Formula & Space group & Method & Remark & Result \\
\hline
FePb2SbO6 & C2/m, monoclinic & r²SCAN & - & computed band gap Eg 1.69 eV \\
EuKPSe4 & P21/m, monoclinic & r²SCAN+rVV10 & the magnetic order is undecided & largest site-resolved magnetic moment 6.84 μ_B; saturation magnetisation μ_0M_s 0.41 T; Fermi-level spin polarization magnitude 62 %; energy advantage of parallel spin alignment over the best alternative arrangement 0.0 meV per magnetic atom \\